Computed values

Crystal & Space group & System & Method & Remark & Result \\
\hline
MgIn7La4Pt2Li2 & P1 & - & DFT (r2SCAN) & - & cell volume per atom 24.2 A^3/atom \\
RbK2LaBr6 & R3 & neutral K interstitial, 40-atom cell, from the pure elements & AM05 & doubtful: it includes the strain energy of another functional's geometry & formation energy E$_f$ 0.38 eV \\
ZrSnS4 & C2/c & sheet, 1 layer & rev-vdW-DF2 & - & ΔH$_f$ -0.98 eV/atom \\
La-Zr-Zn-Sn compound La$_5$ZrZn$_6$Sn$_6$ & P31m, no. 157 & dopants on nearby sites & DFT (PBEsol) & - & electronic density of states near the Fermi level (within about 0.4 eV) 0.354 states/eV per atom; E$_{int}$ of the pair (< 0 for attraction) -0.531 eV \\
Pd$_2$Co$_2$Ni$_2$Si$_2$Ge & Pm, no. 6 & - & SOGGA & - & ΔH$_f$ -0.54 eV/atom \\
NaGeP & P6$_3$mc, no. 186 & - & r2SCAN+rVV10 & - & cell volume per atom 21.3 A^3/atom \\
Zr-Ni-Zn compound Zr$_4$NiZn$_3$ & P4/mmm, no. 123 & (110) surface, 4.6 Å thick film & DFT (r2SCAN) & - & nearest-neighbor distance averaged over all atoms 2.676 Å; z$_{max}$ − z$_{min}$ of the slab's atomic positions 2.662 Å; shortest nearest-neighbor distance 2.453 Å \\
Co2AuSi4 & R-3m & Ge substituting for Si (10-fold site), 1 in 16 & PET-OMat-S (machine-learned potential) & - & ΔE$_{sub}$ 0.71 eV \\
Mo-Pd compound MoPd$_5$ & P-62m, no. 189 & (10-10) surface, 12.4 Å thick film & DFT (PBEsol) & - & calculated electronic band gap 0.00 eV \\
Nb-In compound Nb$_2$In & I4/mmm, no. 139 & neutral niobium vacancy (V$_\text{Nb}$), calculated in a cell of 27 atoms & SG4 & - & electronic density of states near the Fermi level (within about 0.4 eV) 0.928 states/eV per atom \\
PdNb$_2$S$_4$Se$_2$ & C2/m, no. 12 & gold-for-palladium substitution (Au$_\text{Pd}$), on 1 of 5 sublattice sites & rev-vdW-DF2 & doubtful: it includes the strain energy of another functional's geometry & ΔE$_{sub}$ 0.92 eV \\
LaPd4In2 & - & (101) film, about 9 Å thick (on the ordered crystal's own axes) & hybrid DFT (HSE06) & - & electronic density of states near the Fermi level (within about 0.2 eV) 0.347 states/eV per atom \\
GeAs$_2$Te$_4$ & R-3m, no. 166 & nanosheet, 1L & HISS & - & ionization potential 5.04 eV \\
GeBi$_2$Te$_4$ & R-3m, no. 166 & tantalum-for-germanium substitution (Ta$_\text{Ge}$), on 1 of 4 sublattice sites & r2SCAN+rVV10 & - & lattice constant a 4.332 Å; lattice constant c 41.81 Å; average nearest-neighbor distance at the 6-coordinate dopant site 2.872 Å; ΔV$_{atom}$/V$_{atom}$ -0.532 % \\
Zr-Nb-Co compound Zr$_3$NbCo$_8$ & Cm, no. 8 & neutral zirconium vacancy (V$_\text{Zr}$) (next to 12 Co and 4 Zr), 36-atom host supercell, chemical potentials taken from the elemental phases & PET-OMat-S (machine-learned potential) & - & formation energy E$_f$ 1.38 eV \\
Sc3AgZn8 & P3m1 & - & HSE03 & - & cell volume per atom 16.7 A^3/atom \\
MgNi$_2$O$_4$ (magnesium nickel oxide) & I4$_1$/amd, no. 141 & gallium-for-magnesium substitution (Ga$_\text{Mg}$), on 1 of 4 sublattice sites & DFT (r2SCAN) & - & ΔE$_{sub}$ 1.12 eV \\
TiNbSi (titanium niobium silicide) & P-62m, no. 189 & (10-10) surface, 17.6 Å thick film & DFT (r2SCAN) & - & electronic density of states near the Fermi level (within about 0.2 eV) 0.619 states/eV per atom \\
HfTiAsP & P-6m2, no. 187 & sodium-for-hafnium substitution (Na$_\text{Hf}$), on 1 of 8 sublattice sites & DFT (r2SCAN) & - & lattice constant a 3.650 Å; lattice constant c 12.24 Å; average nearest-neighbor distance at the 6-coordinate dopant site 2.693 Å; ΔV$_{atom}$/V$_{atom}$ 1.109 % \\
CaC12 & P6/mmm & sheet, 1 layer & rev-vdW-DF2 & - & ΔH$_f$ -0.03 eV/atom \\
Rh-Co compound Rh$_4$Co & I4/m, no. 87 & (110) surface, 8.3 Å thick film & vdW-DF-C09 & - & work function φ 4.60 eV \\
Ba$_2$OsH$_6$ (barium osmium hydride) & Fm-3m, no. 225 & (111) surface, 9.2 Å thick film & vdW-DF2 & doubtful: the pseudopotential, basis or grid may have caused an error & calculated electronic band gap 1.88 eV \\
Sc$_2$Sb (scandium antimonide) & - & film with its surfaces parallel to the (101) planes, around 7 angstroms thick, outermost scandium swapped out for copper & DFT (PBEsol) & - & work function φ 4.39 eV \\
Tl2HfCl4Br2 & C2/m & - & rMS-RPBEl & doubtful: it relaxed to a cell whose proportions differ from the given one's by over 8% & cell volume per atom 38.9 A^3/atom \\
La2Sc2Bi2P & I4/mmm & - & DFT (PBEsol) & - & elastic stiffness constant C$_{33}$ 147.2 GPa; elastic stiffness constant C$_{44}$ 16.24 GPa; Poisson's ratio from the Hill-averaged bulk and shear moduli 0.276; speed of sound (longitudinal, polycrystalline) 3.941 km/s; polycrystalline shear wave velocity 2.194 km/s; elastic Debye temperature θ$_D$ 240.1 K \\
Ba-Mg-Bi compound Ba$_2$MgBi$_2$ & Ibam, no. 72 & - & DFT-LDA & doubtful: it includes the strain energy of another functional's geometry & ΔH$_f$ -0.90 eV/atom \\
Ca$_4$PrB$_3$O$_{10}$ & Cm, no. 8 & - & mBEEF & - & maximum local spin moment 1.907 Bohr magnetons \\
YAg7Al5 & C2 & Ge substituting for Al (next to 6 Ag and 4 Al), 1 in 10 & DFT (r2SCAN) & - & ΔE$_{sub}$ 0.66 eV \\
SrMn$_2$F$_6$ (strontium manganese fluoride) & P-31m, no. 162 & neutral interstitial fluorine (F$_\text{i}$), calculated in a cell of 27 atoms & DFT (r2SCAN) & - & total spin magnetic moment of the cell 29 Bohr magnetons; maximum local spin moment 4.445 Bohr magnetons \\
Ca-Mg-Y compound CaMg$_8$Y$_3$ & P3m1, no. 156 & titanium-for-yttrium substitution (Ti$_\text{Y}$) (next to 3 Ca, 12 Mg and 1 Y), on 1 of 9 sublattice sites & BLYP & - & electronic density of states near the Fermi level (within about 0.4 eV) 1.024 states/eV per atom; spin polarization near the Fermi level 5.62 %; maximum local spin moment 1.919 Bohr magnetons \\
Ba$_2$Sr$_2$IrS$_6$ (barium strontium iridium sulfide) & R32, no. 155 & - & DFT (PBEsol) & - & cell volume per atom 24.5 A^3/atom \\
Gd-Ir-In compound GdIrIn & P31m, no. 157 & nickel-for-iridium substitution (Ni$_\text{Ir}$) (next to 6 Gd and 3 In), on 1 of 9 sublattice sites & DFT (PBEsol) & - & electronic density of states near the Fermi level (within about 0.4 eV) 0.728 states/eV per atom; spin polarization near the Fermi level -3.87 %; total spin magnetic moment of the cell 63.56 Bohr magnetons; maximum local spin moment 6.990 Bohr magnetons \\